First-principles data

C13H10CuN2O4 in P21 by r2SCAN+rVV10 → on-site magnetic moment m_Cu 0.68 Bohr magnetons
CuAlF6 in R-3 by r²SCAN → on-site magnetic moment m_Cu 1.26 Bohr magnetons, on-site magnetic moment m_F 0.12 Bohr magnetons
FeRuRhGe in F-43m by r²SCAN → on-site magnetic moment m_Fe 3.32 Bohr magnetons, on-site magnetic moment m_Ru 0.78 Bohr magnetons, on-site magnetic moment m_Rh 0.55 Bohr magnetons
orthorhombic Am1 Mn2 O8 Sr3 in Amm2 by r2SCAN+U → on-site magnetic moment m_Am 5.47 Bohr magnetons
orthorhombic Mn1 Sb1 Se3 in Pnma by r2SCAN+rVV10 → on-site magnetic moment m_Mn 3.87 Bohr magnetons, on-site magnetic moment m_Sb 0.04 Bohr magnetons
Fe7Co in P4/mmm by r²SCAN → on-site magnetic moment m_Co 1.93 Bohr magnetons
Mo(SO4)2 in P-1 by r2SCAN+U+rVV10 → on-site magnetic moment m_Mo 1.18 Bohr magnetons
NaBa2OsO6 in Fm-3m by r²SCAN → on-site magnetic moment m_Os 0.44 Bohr magnetons, on-site magnetic moment m_O 0.03 Bohr magnetons